Calculated properties

## PdPtTe₆Zn (No. 149)
DFT (LDA) results
near-Fermi-level density of states (DOS, window half-width ≈ 0.2 eV): 0.472 states/eV per atom